With r2SCAN, we obtain for monoclinic ZrY5N6 (space group C2/m) a volume of 14.1 Å³ per atom.

Calculations on the (10-10) facet of hexagonal AuBaAs (space group P63/mmc) (terminated by half a layer of Ba, with AuAs beneath) with r2SCAN+rVV10 yield an outer atoms move out from slab middle (Ba) of -0.27 Å.

With r2SCAN+rVV10, we obtain for the (1 0 1) facet of tetragonal ordered In0.75Ga0.25Sb (space group I-42m) (In-terminated, with Sb beneath) a work function of 4.69 eV.

Calculations on the point defect Sr_Ag in tetragonal Bi4AgF13 (space group I-4) (defect formation energy minimized over growth conditions) with r2SCAN with HSE06 band edges (remark: further charges may be stable) yield a formation energy with Fermi level at valence band top (charge +1) of -2.18 eV and a formation energy with Fermi level at valence band top (charge 0) of 2.07 eV.

With r2SCAN, we obtain for Bi in dilute solid solution in hexagonal AgMgY (space group P-62m) (remark: it replaces Ag; with a chemical potential of -0.63 eV for the replaced atom) a heat of solution from its element of -2.09 eV.

Calculations on the (1 0 0) facet of monoclinic PtNi3Si4 (space group Pm) (Si-terminated, with NiPt, Si and Si beneath and, on the other side, Si-terminated, with 2 Ni beneath) with r2SCAN yield a mean surface energy of 2.16 J/m² and a mean tensile surface stress averaged over directions of 2.2 N/m.

With PBE0, we obtain for the (O_N–V_N) defect complex in wurtzite AlN a transition level above valence band (+2/+1) of 3.87 eV, a transition level above valence band (+1/0) of 4.29 eV, a transition level above valence band (0/-1) of 5.06 eV and a transition level above valence band (-1/-2) of 5.56 eV.

Calculations on monoclinic Ni2NbTe3 (space group P21/m) with r2SCAN+rVV10 yield a layer spacing in the crystal of 6.88 Å and a shortest contact between layers of 3.86 Å.

With r2SCAN, we obtain for electron self-trapping in cubic ordered Mg0.125Zn0.875Se (space group F-43m) (remark: no self-trapped carrier was found) a trapping energy of 0.00 eV.

Calculations on a random alloy of Mg0.631Zn0.369O (space group Fm-3m) with r2SCAN yield a mean nearest neighbour distances (Mg–O) of 2.11 Å and a mean nearest neighbour distances (Zn–O) of 2.13 Å.

Calculations on the (1 0 0) facet of monoclinic NaFe(SO4)F·2H2O (space group P21/m) (terminated by 2 H, with Na beneath, from the bulk band edges) with HSE06 yield an electron affinity of 1.19 eV.

Calculations on the point defect F_O in tetragonal ordered Zr0.75Ti0.25O2 (space group I-42m) (Wyck. 8i, x/a = 0.21, y/b = 0.21, z/c = 0.16) with HSE06 (remark: further charges may be stable) yield a transition level above valence band (+1/0) of 4.07 eV and a transition level below conduction band (+1/0) of 1.06 eV.